Simulation summary

Task: estimate the r2SCAN+rVV10 result for the etch step (*Ge)2(*SiH)SiH + H2O2(g) → (*Ge)(*SiH)SiH(OH) + *Ge(OH) (H2O2 breaking the Si-Ge back bond; Ge in place of two of the site's Si neighbours) on Si(100)-(2×1), with one H on each dimer atom (1.18 nm² cell).
Answer: ZPE correction to E_ads before reaction 0.04 eV and zero-point energy correction to the reaction energy, from separated reactants to product 0.06 eV